With r²SCAN with spin–orbit coupling, we obtain for TiV3Ru4 (space group No. 47) an orbital moments (spins along c, Ti) of -0.001 μB.